Simulation summary

## Mg2CdZnO4 (Cm), In substituting for Cd (site 2 of 2), 1 in 4
revPBE results
remark: doubtful: it includes the strain energy of another functional's geometry
substitution energy: 0.21 eV

## rhombohedral Al₄P₂AsSb (R3m, No. 160), substitutional silicon impurity at the antimony site, 1 in 4
DFT (LDA) results
remark: doubtful: it includes the strain energy of another functional's geometry
substitution energy: 0.52 eV

## chalcopyrite copper indium diselenide (I4̄2d, No. 122), substitutional tin impurity at the indium site, 1 in 8
PBE+D3 results
remark: doubtful: it includes the strain energy of another functional's geometry
substitution energy: 1.06 eV

## trigonal GeSi₃ (P3m1, No. 156), substitutional indium impurity at the silicon site (site 8 of 12), 1 in 48
DFT-PBEsol results
substitution energy: 1.19 eV

## trigonal PtSSe (P3m1, No. 156), substitutional bismuth impurity at the platinum site (next to 6 Se), 1 in 8
DFT (r2SCAN) results
remark: doubtful: it includes the strain energy of another functional's geometry
substitution energy: 1.67 eV

## AlZn (P-6m2), Sn substituting for Al, 1 in 18
DFT-PBEsol results
substitution energy: 0.64 eV

## MgZnO2 (Pmmn), F substituting for O (next to 2 Mg and 4 Zn), under -2% of biaxial strain in the (010) plane, 1 in 16
DFT-PBEsol results
substitution energy: 1.40 eV

## orthorhombic GaN (gallium(III) nitride) (Cmc2₁, No. 36), substitutional aluminum impurity at the gallium site, under +1.2% of biaxial strain in the (11-20) plane, 1 in 16
r2SCAN+D3(BJ) results
remark: doubtful: it includes the strain energy of another functional's geometry
substitution energy: -1.98 eV

## SnSiGe2 (R3m), Ga substituting for Si, 1 in 7
optB88-vdW results
substitution energy: -0.32 eV

## monoclinic HfPtS₂Te₂ (Pm, No. 6), substitutional selenium impurity at the sulfur site (next to 1 Hf and 2 Pt), 1 in 8
PET-OMat-S (machine-learned potential) results
remark: doubtful: it includes the strain energy of another functional's geometry
substitution energy: -0.01 eV

## SnPb3TeSe3 (Cm), Sb substituting for Te, 1 in 4
DFT-PBE results
remark: doubtful
substitution energy: 0.90 eV

## cubic rhenium trioxide, substitutional vanadium impurity at the rhenium site, 1 in 8
DFT-PBEsol results
remark: doubtful
substitution energy: -1.59 eV

## tetragonal InBP₂ (P4̄m2, No. 115), substitutional germanium impurity at the indium site, 1 in 8
revPBE+D3(BJ) results
remark: doubtful: it includes the strain energy of another functional's geometry
substitution energy: 0.40 eV

## TaMoS2Se2 (P3m1), Nb substituting for Ta, 1 in 4
PBE+D3(BJ) results
substitution energy: -0.09 eV

## cubic perovskite rubidium cadmium trifluoride, substitutional barium impurity at the rubidium site, 1 in 8
PET-OMat-S+D3(BJ) (machine-learned potential) results
substitution energy: -2.25 eV

## TiMoAl10 (R-3), Ge substituting for Al (next to 9 Al and 3 Ti), 1 in 40
PET-OMAD-S (machine-learned potential) results
substitution energy: 0.07 eV

## monoclinic Ti₂GeSi₃ (C2, No. 5), substitutional hafnium impurity at the titanium site (next to 3 Ge and 7 Si), 1 in 12
optB88-vdW results
remark: doubtful: it includes the strain energy of another functional's geometry
substitution energy: 0.00 eV

## cubic strontium fluoride, substitutional sulfur impurity at the fluorine site, 1 in 16
DFT-PBEsol results
substitution energy: 7.15 eV

## SnPtS2Se2 (P3m1), As substituting for Se (site 1 of 4), 1 in 12
DFT-PBE results
remark: doubtful: it includes the strain energy of another functional's geometry
substitution energy: 0.84 eV

## In2PSb (R3m), Se substituting for Sb, 1 in 7
DFT (r2SCAN) results
substitution energy: -0.55 eV

## trigonal Mo₄S₅Se₃ (P3m1, No. 156), substitutional iron impurity at the molybdenum site (site 1 of 4), 1 in 12
PBE+D3(BJ) results
substitution energy: 2.56 eV

## trigonal SnSiC₂ (P3m1, No. 156), substitutional tantalum impurity at the tin site (site 2 of 3), 1 in 9
DFT-PBE results
substitution energy: -0.37 eV

## hexagonal WVO₄ (P6̄m2, No. 187), substitutional arsenic impurity at the oxygen site (next to 3 W), 1 in 16
DFT-PBE results
remark: doubtful: it includes the strain energy of another functional's geometry
substitution energy: 4.16 eV

## rutile-type zirconium oxide, substitutional nitrogen impurity at the oxygen site, 1 in 16
DFT (LDA) results
remark: doubtful: it includes the strain energy of another functional's geometry
substitution energy: 5.35 eV